Simulation summary

compound; symmetry; method; n(Fe 3d) per atom summed over filled states; iron 3d band centre (filled states only, Fermi level at zero) [eV]; n(Co 3d) per atom summed over filled states; cobalt 3d band centre (filled states only, Fermi level at zero) [eV]; n(As 4s) per atom summed over filled states; arsenic 4s band centre (filled states only, Fermi level at zero) [eV]
As2CaCoFe; I-4m2; r²SCAN; 6.8; -2.77; 7.9; -2.40; 1.7; -12.00